Calculated properties

When Zn-substituted Ge (Fd-3m, dopant site fraction 3.12%, dopant density 1.4×10²¹ cm⁻³) (periodic neutral impurities, r2SCAN lattice of the undoped host, spin-orbit coupling neglected, conduction band minimum taken at the L point) is calculated with TASK on r²SCAN geometries (remark: not checked against measurements; the mass is rough, as the band is strongly mixed), the ratio of doped to pristine band group velocity at the Fermi level, with supercell folding corrected for is 1. We ran r2SCAN on Si-substituted InN (P63mc, In-site dopant fraction 6.25%, dopant concentration 2.0×10²¹ cm⁻³) (periodic neutral impurities, r2SCAN lattice of the undoped host, spin-orbit coupling neglected) (remark: not checked against measurements) and found that its ratio of doped to pristine band group velocity at the Fermi level, with supercell folding corrected for is 0.92, its spectral weight retained by the unfolded band at EF is 82 %, its Si-projected weight of the band at EF is 2.5 % and its site-projected band weight at the Fermi surface (replaced atom, before doping) is 2.5 %. We ran TASK on r²SCAN geometries on GaAlAs2 (P-4m2) doped with sulfur to 6.8×10²⁰ cm⁻³ (3.12% of the arsenic sites) (chemically ordered alloy, periodic neutral impurities, r2SCAN lattice of the undoped host, spin-orbit coupling neglected) (remark: not checked against measurements) and found that its ratio of doped to pristine band group velocity at the Fermi level, with supercell folding corrected for is 0.96, its spectral weight retained by the unfolded band at EF is 83 %, its S-projected weight of the band at EF is 4.4 % and its site-projected band weight at the Fermi surface (replaced atom, before doping) is 1.2 %. We ran r2SCAN on rutile GeO2 (P42/mnm) with Ti on 6.25% of the Ge sites (2.2×10²¹ cm⁻³) (periodic array of neutral dopants, at the undoped r2SCAN lattice, no spin-orbit coupling) (remark: not checked against measurements) and found that its CB velocity ratio (doped/undoped, corrected for zone folding, at the EF expected for 1 e⁻ per dopant) is 1, its unfolded conduction-band spectral weight at the Fermi level expected for one electron per dopant is 90 %, its Ti character of the conduction band at the Fermi level corresponding to one electron per dopant is 2.2 % and its projected weight of the undoped conduction band on the atom to be replaced, at the level one electron per dopant would reach is 3.3 %. When GaAs (F-43m) with Zr replacing 1.56% of the Ga atoms (3.4×10²⁰ cm⁻³) (periodic neutral impurities, r2SCAN lattice of the undoped host, spin-orbit coupling neglected) is calculated with TASK on r²SCAN geometries (remark: not checked against measurements), the CB velocity ratio (doped/undoped, corrected for zone folding, at the EF expected for 1 e⁻ per dopant) is 0.94, the unfolded conduction-band spectral weight at the Fermi level expected for one electron per dopant is 94 %, the Zr character of the conduction band at the Fermi level corresponding to one electron per dopant is 3.0 % and the projected weight of the undoped conduction band on the atom to be replaced, at the level one electron per dopant would reach is 1.0 %.